Compound, System, Method, Result
second transition state in the aqueous oxidation of the Ge-Si bond of Ge(SiH3)(OH)2-SiH3 (a cluster model of SiGe) by HO2⁻, "6 further explicit waters, etchant at 1 mol/L, multistep oxidation; at this point: Ge-O forms, Ge-Si breaks, O-O breaks and H transfer", ωB97M-V/SMD//B3LYP-D4, Ge-Si Wiberg bond order (bond to the leaving group) 0.43; intrinsic atomic orbital charge on the central Ge 0.59 e; intrinsic atomic orbital charge on the leaving Si 0.81 e; Ge-O Wiberg bond order (forming bond) 0.12
aqueous GeHF2-SiH3, before any attack on the bond shown by the dash, ωB97M-V/SMD//B3LYP-D4, Ge-Si Wiberg bond order (bond to the leaving group) 0.94; intrinsic atomic orbital charge on the central Ge 1.15 e; intrinsic atomic orbital charge on the leaving Si 0.45 e; HOMO energy -10.631 eV; LUMO energy (may be a diffuse state) 1.048 eV
the first transition state in the aqueous cleavage of the Ge-Si bond of Ge(GeH3)2(OH)-SiH3 (a cluster model of SiGe) by OH⁻, "3 further explicit waters, etchant at 1 mol/L, associative path; at this point: Ge-O forms and H transfer", ωB97M-V/SMD//B3LYP-D4, Ge-Si Wiberg bond order (bond to the leaving group) 0.98; intrinsic atomic orbital charge on the central Ge 0.42 e; intrinsic atomic orbital charge on the leaving Si 0.45 e; Ge-O Wiberg bond order (forming bond) 0.09
the transition state in the aqueous cleavage of the Ge-Si bond of Ge(GeH3)2(OH)-SiH3 (a cluster model of SiGe) by water, "3 further explicit waters, in pure water, direct path with no adduct; at this point: Ge-O forms, Ge-Si breaks and H transfer", ωB97M-V/SMD//B3LYP-D4, Ge-Si Wiberg bond order (bond to the leaving group) 0.21; intrinsic atomic orbital charge on the central Ge 0.81 e; intrinsic atomic orbital charge on the leaving Si -0.23 e; Ge-O Wiberg bond order (forming bond) 0.51
first transition state in the aqueous oxidation of the Ge-Si bond of GeF3-SiH3 (a cluster model of SiGe) by peracetic acid, "3 further explicit waters, etchant at 1 mol/L, multistep oxidation; at this point: Si-O forms, Ge-Si breaks and H transfer", ωB97M-V/SMD//B3LYP-D4, Ge-Si Wiberg bond order (bond to the leaving group) 0.88; intrinsic atomic orbital charge on the central Ge 1.46 e; intrinsic atomic orbital charge on the leaving Si 0.50 e
aqueous species Ge(GeH3)2(OH)–SiH3, "pre-attack state, target bond denoted by the dash", ωB97M-V/SMD//B3LYP-D4, Ge-Si Wiberg bond order (bond to the leaving group) 0.97; intrinsic atomic orbital charge on the central Ge 0.42 e; intrinsic atomic orbital charge on the leaving Si 0.44 e; HOMO energy -8.984 eV; LUMO energy (may be a diffuse state) 0.911 eV
first intermediate in the aqueous cleavage of the Ge-Si bond of Ge(SiH3)(OH)2-SiH3 (a cluster model of SiGe) by F⁻, "no further explicit waters, etchant at 1 mol/L, associative path; at this point: adduct", ωB97M-V/SMD//B3LYP-D4, Ge-Si Wiberg bond order (bond to the leaving group) 0.93; intrinsic atomic orbital charge on the central Ge 0.92 e; intrinsic atomic orbital charge on the leaving Si 0.40 e; Ge-F Wiberg bond order (new bond) 0.28
the first transition state in the aqueous cleavage of the Ge-Si bond of GeHF2-SiH3 (a cluster model of SiGe) by water, "3 further explicit waters, in pure water, associative path; at this point: Ge-O forms and H transfer", ωB97M-V/SMD//B3LYP-D4, Ge-Si Wiberg bond order (bond to the leaving group) 0.94; intrinsic atomic orbital charge on the central Ge 1.11 e; intrinsic atomic orbital charge on the leaving Si 0.42 e; Ge-O Wiberg bond order (forming bond) 0.35
first transition state in the aqueous oxidation of the Ge-Si bond of Ge(SiH3)F2-SiH3 (a cluster model of SiGe) by peracetic acid, "3 further explicit waters, etchant at 1 mol/L, multistep oxidation; at this point: Si-O forms and H transfer", ωB97M-V/SMD//B3LYP-D4, Ge-Si Wiberg bond order (bond to the leaving group) 0.75; intrinsic atomic orbital charge on the central Ge 0.84 e; intrinsic atomic orbital charge on the leaving Si 0.61 e
"intermediate of the aqueous GeH(GeH3)2-SiH3 + HF2⁻ reaction (Ge–Si cleavage, SiGe cluster model)", "3 further explicit waters, etchant at 1 mol/L, direct path with no adduct; at this point: with the bond broken and a new group on the center", ωB97M-V/SMD//B3LYP-D4, Ge-Si Wiberg bond order (bond to the leaving group) 0.06; intrinsic atomic orbital charge on the central Ge 0.54 e; intrinsic atomic orbital charge on the leaving Si -0.26 e; Ge-F Wiberg bond order (new bond) 0.48
the first transition state in the aqueous cleavage of the Ge-Si bond of GeH(SiH3)F-SiH3 (a cluster model of SiGe) by OH⁻, "3 further explicit waters, etchant at 1 mol/L, associative path; at this point: Ge-O forms and 2 H transfers", ωB97M-V/SMD//B3LYP-D4, Ge-Si Wiberg bond order (bond to the leaving group) 0.97; intrinsic atomic orbital charge on the central Ge 0.53 e; intrinsic atomic orbital charge on the leaving Si 0.42 e; Ge-O Wiberg bond order (forming bond) 0.17
transition state in the aqueous oxidation of the Ge-Si bond of GeH2(SiH3)-SiH3 (a cluster model of SiGe) by Cl2, "3 further explicit waters, etchant at 1 mol/L, one-step oxidation; at this point: Ge-Cl forms, Si-Cl forms, Ge-Si breaks and Cl-Cl breaks", ωB97M-V/SMD//B3LYP-D4, Ge-Si Wiberg bond order (bond to the leaving group) 0.74; intrinsic atomic orbital charge on the central Ge 0.09 e; intrinsic atomic orbital charge on the leaving Si 0.52 e; Ge-Cl Wiberg bond order (forming bond) 0.23
transition state in the aqueous oxidation of the Ge-Si bond of GeH(SiH3)2-SiH3 (a cluster model of SiGe) by peracetic acid, "3 further explicit waters, etchant at 1 mol/L, one-step oxidation; at this point: Ge-O forms, Si-O forms, Ge-Si breaks, O-O breaks and H transfer", ωB97M-V/SMD//B3LYP-D4, Ge-Si Wiberg bond order (bond to the leaving group) 0.74; intrinsic atomic orbital charge on the central Ge -0.14 e; intrinsic atomic orbital charge on the leaving Si 0.66 e; Ge-O Wiberg bond order (forming bond) 0.14
first transition state along the H3PO4-mediated Ge–Si hydrolysis pathway of an aqueous Ge(SiH3)(OH)2-SiH3 cluster representing SiGe, "3 further explicit waters, etchant at 1 mol/L, direct path with no adduct; at this point: Ge-O forms, Ge-Si breaks and H transfer", ωB97M-V/SMD//B3LYP-D4, Ge-Si Wiberg bond order (bond to the leaving group) 0.10; intrinsic atomic orbital charge on the central Ge 1.28 e; intrinsic atomic orbital charge on the leaving Si -0.27 e; Ge-O Wiberg bond order (forming bond) 0.70
intermediate in the aqueous oxidation of the Ge-Si bond of GeH2(SiH3)-SiH3 (a cluster model of SiGe) by HO2⁻, "1 further explicit water, etchant at 1 mol/L, multistep oxidation; at this point: with the bond whole", ωB97M-V/SMD//B3LYP-D4, Ge-Si Wiberg bond order (bond to the leaving group) 0.70; intrinsic atomic orbital charge on the central Ge -0.13 e; intrinsic atomic orbital charge on the leaving Si 0.72 e
second transition state in the aqueous oxidation of the Ge-Si bond of GeH(SiH3)F-SiH3 (a cluster model of SiGe) by peracetic acid, "3 further explicit waters, etchant at 1 mol/L, multistep oxidation; at this point: Ge-O forms, Ge-Si breaks, O-O breaks and H transfer", ωB97M-V/SMD//B3LYP-D4, Ge-Si Wiberg bond order (bond to the leaving group) 0.73; intrinsic atomic orbital charge on the central Ge 0.42 e; intrinsic atomic orbital charge on the leaving Si 0.70 e; Ge-O Wiberg bond order (forming bond) 0.14
first intermediate in the aqueous cleavage of the Ge-Si bond of GeF3-SiH3 (a cluster model of SiGe) by F⁻, "3 further explicit waters, etchant at 1 mol/L, associative path; at this point: adduct", ωB97M-V/SMD//B3LYP-D4, Ge-Si Wiberg bond order (bond to the leaving group) 0.91; intrinsic atomic orbital charge on the central Ge 1.47 e; intrinsic atomic orbital charge on the leaving Si 0.44 e
first intermediate in Ge–Si bond rupture by aqueous HF2⁻ attack on a Ge(OH)3–SiH3 cluster representing SiGe, "3 further explicit waters, etchant at 1 mol/L, associative path; at this point: adduct", ωB97M-V/SMD//B3LYP-D4, Ge-Si Wiberg bond order (bond to the leaving group) 0.91; intrinsic atomic orbital charge on the central Ge 1.33 e; intrinsic atomic orbital charge on the leaving Si 0.42 e; Ge-F Wiberg bond order (new bond) 0.39
"aqueous GeH2-Si on an edge of a ten-atom cage cut from silicon and capped with H, as on a (100) face, with Si elsewhere", before any attack on the bond shown by the dash, ωB97M-V/SMD//B3LYP-D4, Ge-Si Wiberg bond order (bond to the leaving group) 0.99; intrinsic atomic orbital charge on the central Ge 0.10 e; intrinsic atomic orbital charge on the leaving Si 0.07 e; HOMO energy -9.347 eV; LUMO energy (may be a diffuse state) 0.428 eV
first intermediate in the aqueous oxidation of the Ge-Si bond of Ge(OSiH3)3-SiH3 (a cluster model of SiGe under its native oxide) by peracetic acid, "3 further explicit waters, etchant at 1 mol/L, multistep oxidation; at this point: with the bond whole", ωB97M-V/SMD//B3LYP-D4, Ge-Si Wiberg bond order (bond to the leaving group) 0.42; intrinsic atomic orbital charge on the central Ge 1.00 e; intrinsic atomic orbital charge on the leaving Si 0.82 e
first transition state in the aqueous cleavage of the Ge-Si bond of Ge(SiH3)(OH)2-SiH3 (a cluster model of SiGe) by water (helped by F⁻), "3 further explicit waters, etchant at 1 mol/L, associative path; at this point: Ge-O forms and 3 H transfers", ωB97M-V/SMD//B3LYP-D4, Ge-Si Wiberg bond order (bond to the leaving group) 0.94; intrinsic atomic orbital charge on the central Ge 0.85 e; intrinsic atomic orbital charge on the leaving Si 0.41 e; Ge-O Wiberg bond order (forming bond) 0.09
third transition state in the aqueous oxidation of the Ge-Si bond of Ge(GeH3)2(OH)-SiH3 (a cluster model of SiGe) by HO2⁻, "3 further explicit waters, etchant at 1 mol/L, multistep oxidation; at this point: Ge-O forms and O-O breaks", ωB97M-V/SMD//B3LYP-D4, Ge-Si Wiberg bond order (bond to the leaving group) 0.38; intrinsic atomic orbital charge on the central Ge 0.22 e; intrinsic atomic orbital charge on the leaving Si 0.85 e; Ge-O Wiberg bond order (forming bond) 0.09
second transition state in the aqueous oxidation of the Ge-Si bond of GeH(OH)2-SiH3 (a cluster model of SiGe) by HO2⁻, "3 further explicit waters, etchant at 1 mol/L, multistep oxidation; at this point: Ge-O forms, Ge-Si breaks and O-O breaks", ωB97M-V/SMD//B3LYP-D4, Ge-Si Wiberg bond order (bond to the leaving group) 0.39; intrinsic atomic orbital charge on the central Ge 0.75 e; intrinsic atomic orbital charge on the leaving Si 0.84 e; Ge-O Wiberg bond order (forming bond) 0.18
second intermediate in the aqueous oxidation of the Ge-Si bond of Ge(OH)2F-SiH3 (a cluster model of SiGe) by HO2⁻, "3 further explicit waters, etchant at 1 mol/L, multistep oxidation; at this point: with the bond whole", ωB97M-V/SMD//B3LYP-D4, Ge-Si Wiberg bond order (bond to the leaving group) 0.79; intrinsic atomic orbital charge on the central Ge 1.26 e; intrinsic atomic orbital charge on the leaving Si 0.61 e